Calculated properties

monoclinic Cu2Pd3O8 (space group C2/m); r2SCAN+U; volume: 11.1 Å³ per atom
Cs3KTh2S6 (space group C2/m); r2SCAN + SOC; r2SCAN gap with the coupling: 2.35 eV
orthorhombic ZnWO3F2 (space group Cmcm); r²SCAN; electron density of states mass: 1.8 m_e; effective density of conduction states at 300 K: 6e+19 per cm³; distance to the next conduction band: 0.03 eV; hole mass: 4.5 m_e; hole density of states mass: 7.0 m_e; effective density of valence states at 300 K: 4.6e+20 per cm³
tetragonal KAtCl4 (space group I4/mcm); r2SCAN+rVV10 shifted to the HSE06 gap; refractive index at 589 nm (across c): 1.96; refractive index at 589 nm (along c): 2.24
tetragonal Y2FeIr4Ge3 (space group P-4m2); r²SCAN; bulk modulus: 175 GPa
monoclinic Sr2BiPdO6 (space group P21/c); r²SCAN; states at the Fermi level per eV per atom of its element (Sr 4d): 0.014; states at the Fermi level per eV per atom of its element (Bi 6s): 0.19; states at the Fermi level per eV per atom of its element (Bi 6p): 0.025; states at the Fermi level per eV per atom of its element (Pd 4d): 0.47; states at the Fermi level per eV per atom of its element (O 2p): 0.16
orthorhombic chromium monoxide (space group Cccm); r2SCAN+U; bulk over shear modulus: 3.88; longitudinal sound speed: 6.49 km/s; transverse sound speed: 2.84 km/s; mean sound speed: 3.21 km/s; Debye temperature: 420 K; minimum lattice thermal conductivity: 1.3 W/(m K)
CsLiMoBr6 (space group C2); r2SCAN+U+rVV10 shifted to the HSE06 gap; theoretical onset above band gap: 0.11 eV; onset of direct absorption at 10 per μm: 2.47 eV; direct absorption at 589 nm: 2.5 per μm; efficiency of an ideal solar cell 0.5 μm thick by direct absorption: 29.3 %
Ag6RhF12 (space group R-3); r²SCAN; states at the Fermi level per eV per atom of its element (Ag 4d): 0.53; states at the Fermi level per eV per atom of its element (Rh 4d): 0.79; states at the Fermi level per eV per atom of its element (F 2p): 0.14
tetragonal sodium aluminium hydride (space group I41/a); r²SCAN; bulk over shear modulus: 1.41; longitudinal sound speed: 5.51 km/s; transverse sound speed: 3.33 km/s; mean sound speed: 3.68 km/s; Debye temperature: 488 K; minimum lattice thermal conductivity: 1.3 W/(m K)
TaNiB (space group Cmcm); r²SCAN; elastic constant (C44): 143 GPa; elastic constant (C55): 248 GPa; elastic constant (C66): 163 GPa
Na3LiAg4F8 (space group C2/m); r²SCAN; nearest neighbours (Li–F): 2.08 Å; nearest neighbours (Na–F): 2.23 Å; nearest neighbours (Ag–F): 2.45 Å